First-principles data

1. 4H-SiC, complex formed by an As substitutional on Si and a Cl substitutional on C, 4H polytype, charge -1, spin 1/2, on the hexagonal site of C and the hexagonal site of Si, about C1 symmetry, nucleus: Si with 3 C at 1.83 to 1.84 Å and 1 Cl at 2.40 Å, with the most spin: DD-PBE0 on HSE06 geometries spin-up minus spin-down electron count in the atom's Voronoi cell 0.272 electrons